| Crystal | Symmetry | System | Functional | Remark | ⁹¹Zr isotropic hyperfine coupling constant [MHz] |
|---|---|---|---|---|---|
| monoclinic ZrO2 | P21/c | Ru on Zr's site, charge -3, spin 1/2, about C1 symmetry, nucleus: Zr with 7 O at 2.01 to 2.30 Å and 1 Ru at 2.79 Å, 2.79 Å from the atom with the most spin | PBEsol on HSE06 geometries | hardly checked against measurements for such a metal; this charge is never the stable one; the isotropic part is numerically unsure by about 3 MHz; the isotropic part lacks core polarization | 1.65 |